Formula; Case; Functional; Remark; Result
surface reaction SiF4_ads → SiF3_ads + F_ads on single-crystal W(110); -; harmonic transition-state theory on RPBE//rev-vdW-DF2; DFT didn't follow the whole path; "300 °C reverse rate constant per site at unit coverages, log10(k/s⁻¹) 4.4; base-10 logarithm of the reactive sticking coefficient at 300 °C -9.1"
reaction Ru(PhEt)(chd)* + O* → Ru(chd)* + cyclo[C(CH2CH3)CH(O)CHCHCHCH]* on Ru(10-15); PhEt: ethylbenzene, chd: 1,3-cyclohexadiene; harmonic transition-state theory on rev-vdW-DF2; "this method missed its lab check on barriers; the saddle is only one stage's, and another may be higher; the barrier may be far too high, as the path may not begin at the reactant's lowest pose; the path may not begin at the reactant's pose; DFT didn't follow the whole path"; 300 °C reverse rate constant per site at unit coverages, log10(k/s⁻¹) -1.9
Al(C2H5)3I* + ScI2* → Al(C2H5)2I* + Sc(C2H5)I2* on Al3Sc(111) (Al/Sc termination); -; harmonic transition-state theory on r²SCAN+rVV10//rev-vdW-DF2; "the same calculation in rev-vdW-DF2 missed its lab check on barriers; an adsorbate has partly split; the saddle is only one stage's, and another may be higher; DFT didn't follow the whole path"; 300 °C reverse rate constant per site at unit coverages, log10(k/s⁻¹) 0.6
cyclopentadiene dehydrogenation (CpH* → (Cp)* + H*) on Al-terminated Al3Ta(110); -; harmonic transition-state theory on RPBE//rev-vdW-DF2; a lower minimum than the products' lies just after the saddle; 300 °C reverse rate constant per site at unit coverages, log10(k/s⁻¹) 6.1